crystal	case	functional	remark	adsorption energy of the intact molecule, negative when bound [eV]
methylated amorphous SiO2 (a model of SiOCH), with 2.8 Si-CH3 and 1.4 OH per nm²	bis(2,4-dimethylpentadienyl)ruthenium adsorbed, 1.45 nm² cell	ωB97M-V//r2SCAN+rVV10	not checked against measurements; one patch of a glass that a learned potential made; the slab may have a lower form	-1.08